1. step in which adsorbed CH₂CHO and adsorbed O react to give adsorbed CH₂CO and adsorbed OH on Pt(111): harmonic transition-state theory on rev-vdW-DF2 (remark: this method missed its lab check on barriers) log10 of the forward rate constant in site⁻¹ s⁻¹ at 200 °C and unit coverages 2.5, log10 of the forward rate constant in site⁻¹ s⁻¹ at 300 °C and unit coverages 4.5, log10 of the forward rate constant in site⁻¹ s⁻¹ at 400 °C and unit coverages 5.9, base-10 logarithm of the per-site reverse rate constant in s⁻¹ at 300 °C and unit coverages -1.3
2. the reaction CHCHCCHCHCHCCO* → CHCHCCHCHCHC* + CO* on Rh(100): harmonic transition-state theory on RPBE//rev-vdW-DF2 log₁₀ of the forward rate constant k_f (s⁻¹) at 200 °C 6.7, log₁₀ of the forward rate constant k_f (s⁻¹) at 300 °C 7.9, log₁₀ of the forward rate constant k_f (s⁻¹) at 400 °C 8.7, base-10 logarithm of the per-site reverse rate constant in s⁻¹ at 300 °C and unit coverages 0.3